DFT results

[r²SCAN+rVV10] GaMe3 adsorbed on bare Ni(100), coverage 1.04 per nm², intact (remark: at best metastable, as a reacted form is lower in r2SCAN+rVV10): shortest bond from adsorbate Ga to surface Ni = 2.38 Å, shortest bond from adsorbate C to surface Ni = 2.19 Å, largest change in Ga-C bond length on adsorption = 0.139 Å, largest change in C-H bond length on adsorption = 0.024 Å